At the HSE03 level, the (100) surface of Ti2RuNiGe2 (Pmn21) (5.7 Å film) (remark: doubtful: it includes the strain energy of another functional's geometry) shows an E_surf of 2.11 J/m².
According to BLYP, the (100) surface of WMo2Al8 (C2/m) (13.5 Å film) (remark: doubtful: it includes the strain energy of another functional's geometry) has an E_surf of 1.73 J/m².
At the r²SCAN level, a (10-11) slab of Pt7Ag6 (R-3m) (4.5 Å thick layer) shows an E_surf of 1.51 J/m².
At the GGA-PBEsol level, the (110) surface of ZrRh5In4 (P4/mmm) (9.2 Å film) shows an E_surf of 1.29 J/m².